First-principles data

ordered Sn₀.₅Si₀.₅O₂ [C2, #5] (at 4 gigapascals) was studied in r²SCAN (remark: doubtful), where its hole mass (harmonic mean over directions) equals 3.719 m_e.
Within SevenNet-0 (machine-learned potential), B2HfO5 [P21/c] (+4.5% shear strain between [001] and [010]) is found to have an energy relative to the unstrained cell of 7.290 meV/atom and a shear stress of 5.998 GPa.
H₄MnNi [P4/mmm, #123] was studied in vdW-DF2 (remark: doubtful: a reported test of magnetic order or of stability may not show what is said of it), where its spin polarisation near the Fermi level equals -58.17 % and its largest spin moment on one atom equals 2.955 μB.
Within GGA-PBE, Pb2HfSnO6 [I4/m] is found to have a density of 9.551 g/cm³, a mean distance to the nearest neighbour of 2.202 Å, a lattice constant a of 5.803 Å, a lattice constant c of 8.340 Å and a mean distance from the Pb site to its 8 nearest neighbours of 2.786 Å.